Simulation summary

Mg₂RhAl₃ in P6₃/mmc, hexagonal
functional: r2SCAN meta-GGA
DOS near EF (about ±0.4 eV): 0.360 states/eV per atom

Mg₄NiRh in P2/m, monoclinic
functional: HISS
DOS near EF (about ±0.4 eV): 0.274 states/eV per atom
maximum phonon frequency at Γ (simulation cell): 336.6 cm^-1

HfZr₅As₈ in I4̄, tetragonal
functional: r2SCAN+SOC
DOS near EF (about ±0.4 eV): 0.202 states/eV per atom
formation energy referenced to the I4̄3d phases of Hf₃As₄ and Zr₃As₄: -0.020 meV atom⁻¹

Sc₃In₂Ga in P4/mmm, tetragonal
functional: GGA-PBEsol
DOS near EF (about ±0.4 eV): 0.830 states/eV per atom
maximum phonon frequency at Γ (simulation cell): 263.9 cm^-1

Ti₂Mo₂Se₅Te₃ in P3m1, trigonal, +3% (0001) biaxial strain
functional: rVV10
DOS near EF (about ±0.4 eV): 0.426 states/eV per atom
ΔE vs. the undeformed cell: 16.58 meV atom⁻¹
mean biaxial stress (tension positive): 3.728 GPa

La₃Bi₆SbAs₂ in C2/m, monoclinic, -0.5% (010) biaxial strain
functional: optB88-vdW
DOS near EF (about ±0.4 eV): 0.580 states/eV per atom

WReTeSe₃ in Pmn2₁, orthorhombic
functional: DFT-LDA
DOS near EF (about ±0.4 eV): 0.409 states/eV per atom

Ta5Ag in P2/m
functional: DFT-LDA
DOS near EF (about ±0.4 eV): 1.005 states/eV per atom